Computed values

* W4CoIr3 in Pmm2, #25: DFT (r2SCAN) formation enthalpy -0.16 eV per atom